DFT results

DD-PBE0 gives interstitial O in amorphous InGaZnO4 (cooled at 270 K/ps) (at a site where it rests at charge 0 as a peroxide ion, with O bonded to Zn at 1.91 Å, Ga at 2.05 Å, and O bonded to Ga at 1.98 Å, Zn at 1.99 Å) (remark: a learned potential made the glass; not checked against measurements, and a related check on crystals missed; a single hole may be bound too weakly; one site in one model) a transition level below conduction band (0/-1) of 1.54 eV, a transition level below conduction band (-1/-2) of 1.53 eV, a transition level above valence band (0/-1) of 1.89 eV and a transition level above valence band (-1/-2) of 1.90 eV.